Computed values

Compound  Space group  System  Functional  Result
hexagonal boron nitride  -  [112̄0]–[0001] shear strain: +1.2%  GFN1-xTB (tight binding)  E_strained − E_unstrained 0.003 meV atom⁻¹; shearing stress (τ) 0.004 GPa
Sn6Si3Ge  R3m  +1% uniaxial strain along [11-20], other dimensions held  LDA  E_strained − E_unstrained 0.845 meV atom⁻¹; σ_uniaxial (tensile > 0) 1.026 GPa
BiLu₂AsO₈  C2, no. 5  (001) biaxial strain, ε = -1.2%  r2SCAN  E_strained − E_unstrained 2.861 meV atom⁻¹; mean in-plane stress (negative in compression) -3.204 GPa
ordered CuInS₁.₅Te₀.₅  C2, no. 5  [100]–[010] shear strain: +1.2%  r2SCAN  E_strained − E_unstrained 0.373 meV atom⁻¹; shearing stress (τ) 0.432 GPa
barium orthovanadate (Ba₃V₂O₈)  R3̄m, no. 166  under uniaxial strain of -0.75% in the [11̄00] direction  r2SCAN  E_strained − E_unstrained 0.231 meV atom⁻¹; σ_uniaxial (tensile > 0) -0.619 GPa
ordered RbGaSi₀.₅Ge₀.₅  P6̄m2, no. 187  (0001) biaxial strain, ε = +2%  SCAN  E_strained − E_unstrained 8.568 meV atom⁻¹; mean in-plane stress (negative in compression) 2.290 GPa
MgS₂  Pa3̄, no. 205  (001) biaxial strain, ε = -2%  PBEsol  E_strained − E_unstrained 6.874 meV atom⁻¹; mean in-plane stress (negative in compression) -3.029 GPa
cinnabar-type mercuric oxide  -  under uniaxial strain of +2.4% in the [0001] direction  MACE-MPA-0+D3(BJ) (machine-learned potential)  E_strained − E_unstrained 1.382 meV atom⁻¹; σ_uniaxial (tensile > 0) 1.105 GPa
ordered Mg₀.₂₅Cd₀.₂₅Zn₀.₅S  I4̄2m, no. 121  under uniaxial strain of -1.5% in the [110] direction  PET-OMAD-S+D3(BJ) (machine-learned potential)  E_strained − E_unstrained 1.050 meV atom⁻¹; σ_uniaxial (tensile > 0) -1.073 GPa
ordered ZnS₀.₂₅Se₀.₂₅Te₀.₅  Cm, no. 8  under uniaxial strain of +3% in the [010] direction  PET-OMat-S (machine-learned potential)  E_strained − E_unstrained 4.354 meV atom⁻¹; σ_uniaxial (tensile > 0) 1.812 GPa
Sr₄Te₃  R3̄m, no. 166  under uniaxial strain of +2% in the [112̄0] direction  r2SCAN  E_strained − E_unstrained 1.898 meV atom⁻¹; σ_uniaxial (tensile > 0) 0.737 GPa
foordite tin niobate  -  under uniaxial strain of -3.6% in the [100] direction  r2SCAN+D3(BJ)  E_strained − E_unstrained 7.825 meV atom⁻¹; σ_uniaxial (tensile > 0) -5.362 GPa